With DFT-LDA, we obtain for a sheet of USb2O6 (space group C2/m) (2 layers) a valence band maximum below the vacuum level of 6.22 eV.

Calculations on tetragonal Cs4TlCl5(1 1 0) (space group I4, tetragonal) (slab thickness = 22.7 Å) with DFT (PBEsol) yield a valence band maximum below the vacuum level of 4.91 eV.

With HSE06 hybrid DFT, we obtain for rhombohedral BaSrBiAt(11-20) (space group R3m, rhombohedral) (slab thickness = 5.0 Å) a valence band maximum below the vacuum level of 3.86 eV.

Calculations on a film with its surfaces parallel to the (100) planes of MgBiS2Br (film thickness ~13 Å, plane indexed on the ordered lattice, Sb replacing the outermost Bi atoms) with DFT (PBEsol) yield a valence band maximum below the vacuum level of 5.71 eV.

Calculations on hexagonal SrAuP(11-20) (space group P-6m2, hexagonal) (slab thickness = 4.3 Å) with r2SCAN meta-GGA yield a valence band maximum below the vacuum level of 3.06 eV.

With DFT-LDA, we obtain for orthorhombic CaZn2Sb2(1 1 0) (space group Amm2, orthorhombic) (slab thickness = 12.2 Å) (remark: doubtful: the cells may differ in a second way, such as a distortion that only some of them made, so their differences needn't come from the stated change) a valence band maximum below the vacuum level of 4.38 eV.

With r2SCAN meta-GGA, we obtain for the (100) surface of RbHS (space group Cmcm) (4.9 Å film) a valence band maximum below the vacuum level of 4.69 eV.

Calculations on a (001) film of VSiO3 (about 10 Å thick (on the ordered crystal's own axes), with Se for the outermost O) with HSE06 hybrid DFT yield a valence band maximum below the vacuum level of 5.48 eV.